First-principles data

compound, space group, case, functional, result
Mg3Si9B36C, R3m, at 300 K, r2SCAN meta-GGA, v_median of heat-carrying phonons 2.4 km s⁻¹
Fe2(C2O4)(HPO4)2·2H2O, P-1, at 300 kelvin, r²SCAN+U+rVV10, median group speed of heat-carrying modes in the direction of best heat conduction 2.3 km s⁻¹; median lifetime of the phonons responsible for heat conduction along the easiest heat-flow direction 8.6 ps